DFT results

hydroxylated monoclinic ZrO2(-111), with 2.3 terminal OH, 2.3 bridging OH and 2.3 H2O per nm², reaction O-H* + HfCl4 → O-HfCl3* + HCl (first ligand exchange), 1.33 nm² cell by r2SCAN+rVV10 (remark: charges from the smooth valence density) → Bader charge on the reacting H atom in the transition state 0.44 e, Bader charge on the reacting Hf atom in the transition state 2.51 e, Bader charge on the reacting Cl atom in the transition state -0.46 e
SrAu2Ge2 in I4/mmm, r2SCAN structure by r2SCAN + Boltzmann transport with a constant relaxation time (remark: this method missed its lab check on Hall coefficients for a constant mean free path) → 295 K ordinary Hall coeff. (low field, B along a, − for electrons, + for holes) 2.53 ×10⁻¹⁰ m³/C, ordinary weak-field Hall coefficient at 295 K with the field along the c axis (negative for electron-like carriers) -1.25 ×10⁻¹⁰ m³/C, low-field ordinary Hall constant at 295 K, averaged over field directions (positive if hole-like) 1.27 ×10⁻¹⁰ m³/C